Cd2ZnSTe2 (P3m1); PBEsol+SOC; lowest optical phonon at the zone centre (negative if imaginary) 25.25 cm⁻¹
NbRb2SeBr3Cl2 (Fmm2); r2SCAN+D3(BJ)-ATM; energy of formation -1.70 eV per atom
NiC2N2SeS (Cm); r2SCAN+rVV10; volume 16.5 Å³ per atom
AgAu2Cu2 (C2/c); PBEsol (remark: without LO-TO splitting); top optical phonon 212 cm⁻¹
IBr (P21/c), at 2 GPa; rVV10; volume 33.0 Å³ per atom
Lu2CaSbN (P4/mmm); PBEsol; bulk modulus 84 GPa
Ba3SrSn2Te6 (Cm); PBEsol; bulk modulus 36 GPa
PtFeF6 (R-3), constrained to the CuPtF6 lattice; r2SCAN (remark: doubtful: two programs disagree under PBEsol); mean distance to the nearest neighbour 1.956 Å